Simulation summary

According to r2SCAN+rVV10, Cl2 adsorbed on TiN(111) terminated by a complete O layer on the sites of the next N layer (molecularly adsorbed at 1.08 per nm²) (remark: an idealized termination; at best metastable, as a reacted form is lower in r2SCAN+rVV10) has a deformation energy of the surface of 0.00 eV, a deformation energy of the adsorbate of 0.00 eV, an interaction energy of the deformed adsorbate and surface of -0.25 eV, a nonlocal dispersion term of the adsorption energy of -0.18 eV, a zero-point energy change on adsorption of 0.01 eV and a highest harmonic wavenumber of the adsorbate of 552 cm-1.

According to r2SCAN+rVV10, BCl3 on GaN(0001), top Ga atoms three-quarters OH-terminated and one-quarter H2O-terminated (molecularly adsorbed at 0.95 per nm²) (remark: the slab has an unscreened polarization field; the surface is metastable, as it has a lower form; at best metastable, as a reacted form is lower in r2SCAN+rVV10; a bond of the surface opens) has a deformation energy of the surface of 2.59 eV, a deformation energy of the adsorbate of 2.66 eV, an interaction energy of the deformed adsorbate and surface of -6.99 eV, a nonlocal dispersion term of the adsorption energy of -0.37 eV, a zero-point energy change on adsorption of 0.03 eV and a highest harmonic wavenumber of the adsorbate of 1261 cm-1.

At the r2SCAN+rVV10 level, MeSH adsorbed on bare C54-TiSi2(001) (molecularly adsorbed at 0.64 per nm²) (remark: the thin slab distorts; the surface is metastable, as it has a lower form) shows a deformation energy of the surface of 0.03 eV, a deformation energy of the adsorbate of 0.01 eV, an interaction energy of the deformed adsorbate and surface of -1.21 eV, a nonlocal dispersion term of the adsorption energy of -0.24 eV, a zero-point energy change on adsorption of 0.04 eV and a highest harmonic wavenumber of the adsorbate of 3140 cm-1.

According to r2SCAN+rVV10, SiH2I2 adsorbed at the fluorinated (10-10) face of wurtzite ZnO, 11.9 F per square nanometre (molecularly adsorbed at 0.75 per nm²) (remark: the surface is metastable, as it has a lower form; at best metastable, as a reacted form is lower in r2SCAN+rVV10) has a deformation energy of the surface of 0.06 eV, a deformation energy of the adsorbate of 0.01 eV, an interaction energy of the deformed adsorbate and surface of -0.75 eV, a nonlocal dispersion term of the adsorption energy of -0.40 eV, a zero-point energy change on adsorption of 0.01 eV and a highest harmonic wavenumber of the adsorbate of 2281 cm-1.